First-principles data

| Formula | Space group | Case | Theory | Remark | Formation energy per step-edge period [meV] | Step formation energy β per unit length [meV/Å] |
|---|---|---|---|---|---|---|
| Rh | No. 225 | [1-12] step on the (110) surface, non-reconstructed (13 11 -1) vicinal slab, 1 ML step height, 13.1 Å terrace width | RPBE on rescaled PBEsol geometries | the same calculation in r2SCAN+rVV10 missed its lab check; not converged with the slab's thickness or the k-mesh | 232 | 49.1 |